Calculated properties

We ran DFT-PBEsol on randomly placed S atoms on Si sites in nickel monosilicide (Pnma) (3.1 per 100 lattice sites, or 6% of the Si sites) and found that its typical dNN(S–S) is 4.59 Å, its typical dNN(S→Si) is 2.73 Å, its typical dNN(S→Ni) is 2.20 Å, its typical dNN(Si–Si) is 2.64 Å, its typical dNN(Si→Ni) is 2.27 Å and its typical dNN(Ni–Ni) is 2.64 Å.